Simulation summary

LiSrP [P6̄m2], -2.4% biaxial strain in the (11-20) plane / AM05 (remark: without LO-TO splitting) / highest zone-center phonon frequency: 471 cm-1